r²SCAN run on tetragonal TiAlN₂ (I4₁/amd, No. 141), Sn replacing Al (Sn_Al), an ordered alloy finished: net Bader charge of tin = 2.25 e, μ(Sn) = 0.0 μ_B, V_rel = 8.8 Å³, minimum Sn-N distance = 2.07 Å
r²SCAN+rVV10 run on single Sn adatom on a defect-free, free-standing h-BN monolayer, where it lands finished: Sn Bader charge = 0.03 e, Hirshfeld spin population of Sn, N↑ − N↓ = 1.67 μ_B, total spin moment M_tot = 2 μ_B, shortest Sn-N distance = 2.64 Å
r²SCAN (VASP) run on cubic GaAs (F4̄3m, No. 216), Sn substituting for As at the (111) coherent twin boundary, a rotation twin, charge -1 finished: tin Bader net charge at the nearest site to the fault plane = -0.1 e, minimum Sn–Ga separation for the site nearest the fault plane = 2.532 Å, off-center displacement of Sn at the site closest to the fault plane = 0.01 Å, tin Bader net charge away from the fault (bulk-like site) = -0.1 e, d_min(Sn–Ga) far from the fault = 2.530 Å, off-center displacement of Sn far from the fault = 0.00 Å
r²SCAN run on amorphous TaC with one Ta atom replaced by Sn, mean over sites (remark: a learned potential made the glass) finished: Sn Bader charge = 0.68 e, Bader volume of Sn = 17.4 Å³, Sn magmom = 0.0 μ_B, distance between Sn and the closest atom = 2.35 Å
r²SCAN run on Cu (Fm-3m), cleavage through a sheet of Sn on Cu sites in the (111) plane, 4.52 Sn per nm² or 1 per 4 primitive cells of the plane, neutral cell, cut between atomic planes 2.06 Å apart, with Sn in the crystal before cleaving finished: net Bader charge of tin = 0.39 e, minimum Sn-Cu distance = 2.527 Å, dilation normal to the plane of the sheet = 0.28 Å
r²SCAN on r²SCAN+rVV10 geometries run on bare Mo(110), Sn atom (in C4H12N2Sn; bonded to 2 N, and to 4 Mo of the surface) of reacted Sn(NMe2)4 (split into C4H12N2Sn (on Mo) and 2 × C2H6N (on Mo)), coverage 0.89 per nm² (remark: other products may be lower) finished: ground-state partial charge on Sn from Bader analysis = 0.74 e, final-state Bader charge of Sn, including the core-hole charge = 0.65 e, Bader electrons gained by the adsorbate upon core-hole creation (overestimates the charge transfer) = 1.04
r²SCAN on r²SCAN+rVV10 geometries run on H-terminated Si(100)-(2×1) (one H per dimer atom), Sn atom (in C6H18N3Sn; bonded to 3 N, and to Si of the surface) of reacted Sn(NMe2)4 (split into C6H18N3Sn (on Si) and C2H6N (on Si)), coverage 0.85 per nm² (remark: other products may be lower) finished: ground-state partial charge on Sn from Bader analysis = 1.61 e, final-state Bader charge of Sn, including the core-hole charge = 1.63 e, Bader electrons gained by the adsorbate upon core-hole creation (overestimates the charge transfer) = 0.53
r²SCAN run on hexagonal GaN, O–Sn complex (O_N–Sn_Ga), charge 0, atom: Sn with 3 N at 2.14 Å and 1 O at 2.70 Å, part of the defect finished: ground-state q_Bader(Sn) = 1.18 e
r²SCAN run on rutile SnO₂, H in an interstitial position (Hᵢ), charge +1 finished: q_Bader(Sn) for one atom 2.7 Å from the defect center = 2.57 e, q_Bader(O) for one atom 3.0 Å from the defect center = -1.27 e, average net Bader charge of 2 tin atoms at a distance of 3.3 Å from the defect centre = 2.58 e, average net Bader charge of 2 oxygen atoms at a distance of 3.4 Å from the defect centre = -1.28 e, average net Bader charge of 2 oxygen atoms at a distance of 3.5 Å from the defect centre = -1.28 e
r²SCAN+rVV10 run on one Sn adatom on unsupported monolayer 1H-MoS₂ with both S sites of one vertical column occupied by O, where it lands finished: Sn Bader charge = 0.59 e, Hirshfeld spin population of Sn, N↑ − N↓ = 1.05 μ_B, total spin moment M_tot = 2 μ_B, shortest Sn-O distance = 2.16 Å
r²SCAN run on monoclinic HfO2 (P21/c), Sn on Hf's site next to interstitial F, charge -1, atom: Sn with 7 O at 2.01 to 2.43 Å, part of the defect finished: ground-state q_Bader(Sn) = 2.56 e
r²SCAN (VASP) run on hexagonal SiC (P6₃mc, No. 186), substitutional Sn on the Si site at the (4,1) stacking fault on the (0001) plane, 4H polytype, Zhdanov numbers counted towards the Si face, charge 0 finished: tin Bader net charge at the nearest site to the fault plane = 1.5 e, minimum Sn–C separation for the site nearest the fault plane = 2.085 Å, off-center displacement of Sn at the site closest to the fault plane = 0.00 Å, tin Bader net charge away from the fault (bulk-like site) = 1.5 e, d_min(Sn–C) far from the fault = 2.087 Å, off-center displacement of Sn far from the fault = 0.00 Å
r²SCAN run on isolated Sn atom dissolved in sp²-bonded a-BN, charge +1, mean over cells (remark: the glass is a bond-switching model) finished: atoms-in-molecules charge of Sn at the migration TS = 0.97 e, total magnetic moment at the transition state of migration = 1 μ_B, nearest-neighbour distance of Sn at the migration saddle point = 2.17 Å, strain energy of the amorphous host at the migration saddle point = -0.67 eV
r²SCAN run on interstitial Sn in amorphous TiN, relaxed from the largest voids, mean over sites (remark: a learned potential made the glass) finished: Bader partial charge of tin at rest, not at the saddle point = -0.09 e, Bader atomic volume of Sn in the relaxed resting position = 24.1 Å³, magnetic moment of Sn at its equilibrium site = 0.0 μ_B, nearest-neighbor distance of Sn in the relaxed structure = 2.18 Å
r²SCAN run on interstitial Sn in amorphous Al₂O₃, charge 0, mean over cells' lowest sites (remark: a learned potential made the glass) finished: Sn Bader charge = 0.12 e, total spin moment M_tot = 0 μ_B
r²SCAN run on amorphous TaN with one Ta atom replaced by Sn, mean over sites (remark: a learned potential made the glass) finished: Sn Bader charge = 0.76 e, Bader volume of Sn = 16.6 Å³, Sn magmom = 0.0 μ_B, distance between Sn and the closest atom = 2.18 Å